[vdW-DF3-opt1] La1 Pd1 Ru1 Y1(110) (space group #216), 4.9 Å film: average DOS within approximately ±0.2 eV of the Fermi level = 0.678 states/eV per atom
[PET-OMAD-S (machine-learned potential)] Al2 B1 Ir6 (space group #225): modulus of rigidity (Hill average) = 105.8 GPa, Hill-averaged Young's modulus = 281.4 GPa, C11 = 397.4 GPa, C12 = 213.6 GPa, C44 = 116.3 GPa, Poisson's ratio (Voigt–Reuss–Hill average) = 0.329
[r²SCAN] Cs1 Cu1 K4 O2 Se1 (space group #123): lattice constant a = 5.303 Å, cell parameter along the c axis = 9.312 Å
[PBEsol] Ta3N5 (space group Cmcm), Sn substituting for Ta (site 2 of 2), 1 in 18: energy of substitution = 5.58 eV
[SG4] BaIrGa2 (space group P63/mmc), (10-10) surface, 3.7 Å film (remark: doubtful: it includes the strain energy of another functional's geometry): surface energy σ = 1.12 J m-2
[HSE06] Y9Cu2Pd22Au3 (space group P1), middle pair (remark: doubtful: it includes the strain energy of another functional's geometry): pair binding energy (negative = bound) = -0.001 eV
[GW (G₀W₀@r²SCAN)] F1 Fe1 O3 Sr2 (space group #107): calculated largest eigenvalue gap in the neighborhood of the Fermi level = 3.477 eV, calculated occupied-unoccupied gap = 3.477 eV
[PET-OMat-S (machine-learned potential)] Pt1 Ru1 W2 (space group #139): min. optical phonon freq. at Γ (imag. as negative) = 122.7 cm-1
[PBEsol] C1 Ni1 Pt1 Y2 (space group #123), palladium incorporated on the nickel sublattice (Pd_Ni), 1 in 6: energy of substitution = 0.29 eV
[r²SCAN+rVV10] Ge2Sb4STe7 (space group Pm), sheet, 2 layers: mean NN distance = 2.879 Å, distance between the outermost atomic planes = 25.16 Å, average layer-to-layer distance = 14.02 Å
[PBEsol] RbNaCdO2 (space group C2/c), (001) surface, 9.6 Å film: ionization potential = 3.53 eV
[r²SCAN] Br3 Gd5 O10 Se2 (space group #12), indium incorporated on the selenium sublattice (In_Se), 1 in 4: energy of substitution = 0.34 eV
[r²SCAN+rVV10] ilmenite-type MgGeO3 (space group #148), lead incorporated on the magnesium sublattice (Pb_Mg), 1 in 8: energy of substitution = 6.20 eV
[WC] Al1 Mg1 Si3 Sr1 (space group #156): calculated energy gap = 0.00 eV
[r²SCAN] Co3Ni2 (space group R-3m), (11-20) surface, 7.3 Å film: calculated energy gap = 0.00 eV
[r²SCAN+SOC] H4 I1 N1 (space group #129), free-standing 2D crystal, 1 layer: E_vac − E_CBM = 1.94 eV
[HSE06] Au3 Ni4(100) (space group #139), 4.1 Å film (remark: doubtful: the run may have ended in a false, metastable or unconverged electronic or spin state): electron work function = 4.27 eV
[HSE06] MgCu2P2O8 (space group C2): calculated occupied-unoccupied gap = 3.599 eV, maximum site-projected spin moment = 0.805 Bohr magnetons
[r²SCAN+SOC] TiNb4TaC6 (space group P1), neutral C vacancy (next to 5 Nb and 1 Ta), 36-atom cell, from the pure elements (remark: doubtful: it includes the strain energy of another functional's geometry): E_f = 0.28 eV
[HSE06] Cd1 O3 Sr2 (space group #71) (remark: doubtful): hole conductivity effective mass (directional harmonic mean) = 1.113 m_e
[PET-OMAD-S (machine-learned potential)] Ag2 Ba1 Y1(110) (space group #123), 10.6 Å film: surface energy σ = 0.56 J m-2
[LDA] Ba3 Mg1 O1 (space group #221), zinc incorporated on the magnesium sublattice (Zn_Mg), 1 in 8 (remark: doubtful: it includes the strain energy of another functional's geometry): energy of substitution = 0.51 eV
[r²SCAN] Zr4SnPN2 (space group P-6m2), (11-20) surface, 5.0 Å film: calculated energy gap = 0.00 eV
[r²SCAN] Au3 Sc4 Sn1 (space group #166), zinc incorporated on the tin sublattice (Zn_Sn), 1 in 4: lattice constant a = 4.841 Å, cell parameter along the c axis = 23.59 Å, ⟨d⟩ from the doped site to its 14 NNs = 3.075 Å, change in cell volume per atom = -2.204 %